According to PBE+D3(BJ), a nanosheet of monoclinic titanium trisulfide (TiS3) (P21/m, monoclinic) (2 monolayers) has an energy of cleavage of 0.47 J/m2.